DFT results

Crystal & Case & Method & Remark & Log10 of the rate constant of the reaction from the adsorbed state in s⁻¹ (250 °C) \\
\hline
OH-terminated amorphous HfO2 (6.7 OH nm⁻²) & reaction [C5H13O2Si]* + Ru(EtCp)2 → EtCp* + [C5H13O2Si]Ru(EtCp)* (Ru(EtCp)2 = bis(ethylcyclopentadienyl)ruthenium) at a full inhibitor layer of trimethoxy(propyl)silane (bound by Si(nPr)(OMe)3 + H* → SiC5H13O2* + CH4O; 2.5 per nm²), cell footprint 1.19 nm², gas pressure set to 10 Pa & transition-state theory on HSE06-D3(BJ)//r2SCAN+rVV10 & not checked against measurements; from a constrained structure, not a true saddle; one patch of a glass that a learned potential made; with estimated vibrations & -35.3 \\